Pt4NiAl2Ru3 (Amm2) by HSE06 -> theoretical electronic band gap 0.00 eV
orthorhombic CoHfSi (Pnma), +1% (010) biaxial strain by rMS-RPBEl -> theoretical electronic band gap 0.00 eV
orthorhombic Ag3ZnCd6Sr (Amm2), at p = 2 GPa by HSE06 -> theoretical electronic band gap 0.00 eV
rhombohedral In3Te4 (R-3m), -3% uniaxial deformation along [0001] by HSE06+D3(BJ) -> theoretical electronic band gap 0.00 eV
triclinic C14H12O8S4 (P-1), +2.4% uniaxial deformation along [100] by M06-2X -> theoretical electronic band gap 4.07 eV
monoclinic In2CuAg2 (C2/m), (010) plane strained biaxially by +3%, remaining dimensions unchanged by WC -> theoretical electronic band gap 0.00 eV
tetragonal GaMnGe (P4/nmm), ferromagnetic (110) planes stacked antiferromagnetically by r²SCAN -> theoretical electronic band gap 0.00 eV
Cu3AsSeS3 (Amm2) by mBEEF -> theoretical electronic band gap 0.00 eV
trigonal Pb4Ni3Pt2 (P3m1) by PBEsol -> theoretical electronic band gap 0.00 eV
hexagonal Ni7Mo (P-6m2), +1% (0001) biaxial strain by HSE12s -> theoretical electronic band gap 0.00 eV
HgCd2S2Te (P3m1), on the lattice of HgZn2S2Te by r2SCAN-L -> theoretical electronic band gap 0.00 eV
InGaAl4Se6 (Cm), +2.25% shear strain between [010] and [001] by rev-vdW-DF2 -> theoretical electronic band gap 1.38 eV
triclinic Ga2MgSe3Te (P1), 42% unlike-species pairs, P1 ordering by HSE06 -> theoretical electronic band gap 2.24 eV
trigonal Ga3In3P2As4 (P3m1), +0.8% (11-20) biaxial strain by PBEsol+D3(BJ) -> theoretical electronic band gap 0.00 eV
Mg3MoN3 (Cmcm), +1.6% biaxial strain in the (001) plane, other dimensions held by HSE06 -> theoretical electronic band gap 0.00 eV
tetragonal Mg4K2Cs2Sb3As (I4mm) by PBEsol -> theoretical electronic band gap 1.02 eV
rhombohedral W4TaS9Te (R3m) by rev-vdW-DF2 -> theoretical electronic band gap 0.00 eV
monoclinic Na2GeN2 (C2/m) by LDA -> theoretical electronic band gap 0.37 eV
monoclinic Zn3BeSSe3 (Cm) by HSE06 -> theoretical electronic band gap 2.97 eV
valentinite (Sb2O3), uniaxial [001] strain of -2.25%, laterally clamped by HSE06@PBE -> theoretical electronic band gap 2.71 eV [expt.: unstrained Sb2O3 (orthorhombic, Pccn): optical gap = 3.3 eV]
triclinic C22H12Se2 (P1) by HSE06+D3(BJ) -> theoretical electronic band gap 1.82 eV
trigonal ZrLiCsF6 (P312), +3% (0001) biaxial strain by DSH -> theoretical electronic band gap 13.14 eV
TiNiPt2AlGa (Pmm2), Pmm2 order with 0% unlike pairs by r²SCAN -> theoretical electronic band gap 0.00 eV
tetragonal Pt3Ru (P4/nmm), at p = 10 GPa by BEEF-vdW -> theoretical electronic band gap 0.00 eV
trigonal Sn2As2Se5 (P-3m1), under +3% shear between [1-100] and [0001] by HSE06+D3 -> theoretical electronic band gap 0.34 eV
tetragonal CClN (I4mm) by HSE06+D3 -> theoretical electronic band gap 7.12 eV
hexagonal ZnAu5 (P-62m) by PBEsol -> theoretical electronic band gap 0.00 eV
monoclinic WSbS5 (C2/c) by r²SCAN -> theoretical electronic band gap 0.00 eV
Ti3SeTe5 (P3m1), on the lattice of Zr3SeTe5 by HSE06+D3(BJ) -> theoretical electronic band gap 0.00 eV
C22H12S2 (P21), at 4 GPa by r2SCAN+D4 -> theoretical electronic band gap 1.27 eV
monoclinic H4CuO2F2 (C2/m) by HSE06 -> theoretical electronic band gap 4.01 eV
rhombohedral CIn4Cl6O (R3m) by DD-PBE0 -> theoretical electronic band gap 3.53 eV